First-principles data

With HSE, we obtain for SnPb2TeO4Br2 [Amm2] (+2.4% biaxial strain in the (100) plane) a largest Te–ligand distance in the first coordination shell of 1.995 Å and an out-of-plane strain normal to (100) of -0.848 %.
Calculations on Mo3PtS7Te [Pm] (+1.2% uniaxial strain along [100]) with r²SCAN+D3(BJ) yield a largest Te–ligand distance in the first coordination shell of 2.725 Å and a strain averaged over the two transverse directions of -0.225 %.
Calculations on silicon monotelluride [C2] (-0.5% uniaxial strain along [100]) with HSE06+D3 yield a largest Te–ligand distance in the first coordination shell of 2.523 Å and a strain averaged over the two transverse directions of 0.157 %.
With r²SCAN, we obtain for Cd₆S₂Se₃Te [Pm] (+1.6% uniaxial strain along [001]) a largest Te–ligand distance in the first coordination shell of 2.817 Å and a strain averaged over the two transverse directions of -0.490 %.
Calculations on RhSnTe [P2₁/c] (+3% biaxial strain in the (010) plane) with HSE yield a largest Te–ligand distance in the first coordination shell of 2.983 Å and an out-of-plane strain normal to (010) of -1.508 %.
Calculations on SnTe [Pnma] with r²SCAN+rVV10 yield a largest Te–ligand distance in the first coordination shell of 2.989 Å.
Calculations on Zn4HgSeTe4 [P1] with HSE yield a largest Te–ligand distance in the first coordination shell of 2.819 Å.
Calculations on La₂YBiTe₂ [Imm2] (-2.4% uniaxial strain along [001]) with r²SCAN yield a largest Te–ligand distance in the first coordination shell of 3.263 Å and a strain averaged over the two transverse directions of 0.851 %.
Calculations on Sn₅CdTe₆ [C2/m] (+1% uniaxial strain along [010]) with r²SCAN yield a largest Te–ligand distance in the first coordination shell of 3.226 Å and a strain averaged over the two transverse directions of -0.313 %.
With r²SCAN, we obtain for Bi₅As₄Te [Immm] (at 1 GPa) a largest Te–ligand distance in the first coordination shell of 3.271 Å and a volumetric change of -1.614 %.
With r²SCAN+D3(BJ), we obtain for TiTe3 [P21/m] (-1.5% uniaxial strain along [100]) a largest Te–ligand distance in the first coordination shell of 3.206 Å and a strain averaged over the two transverse directions of 0.254 %.
Calculations on MnP-type ZrTe [Pnma] (at 3 GPa) with r²SCAN yield a largest Te–ligand distance in the first coordination shell of 3.048 Å and a volumetric change of -3.043 %.
With r²SCAN, we obtain for MgCdZnHgTe₄ [Pmm2] a largest Te–ligand distance in the first coordination shell of 2.835 Å.
With r²SCAN, we obtain for Ag₅Te₂Se [C2/c] (-2.4% biaxial strain in the (001) plane) a largest Te–ligand distance in the first coordination shell of 3.141 Å and an out-of-plane strain normal to (001) of 1.663 %.
Calculations on Pt₂S₂SeTe [P2₁/m] (at 0.5 GPa) with r²SCAN+D3(BJ) yield a largest Te–ligand distance in the first coordination shell of 2.665 Å and a volumetric change of -2.273 %.
Calculations on PbHgTe₂ [C2/m] (-0.8% biaxial strain in the (010) plane) with r²SCAN yield a largest Te–ligand distance in the first coordination shell of 3.312 Å and an out-of-plane strain normal to (010) of 1.175 %.
With r²SCAN+D3(BJ), we obtain for Hf₄ZrS₈Te₂ [C2/m] (at 1.5 GPa) a largest Te–ligand distance in the first coordination shell of 2.852 Å and a volumetric change of -5.710 %.